Computed values

## ScTaO4 (space group I4_1md), zirconium substituting for tantalum, 1 in 6
PBEsol results
unit cell dimension a: 6.750 angstrom
lattice parameter c: 6.301 angstrom
⟨dNN⟩ (dopant site, 6-fold coordination): 2.091 angstrom
lattice volume change on a per-atom basis: 1.174 %

## HfTiNO (space group R3m), fluorine substituting for oxygen, 25% F
PBEsol results
unit cell dimension a: 3.108 angstrom
lattice parameter c: 15.34 angstrom
⟨dNN⟩ (dopant site, 6-fold coordination): 2.323 angstrom
lattice volume change on a per-atom basis: 2.111 %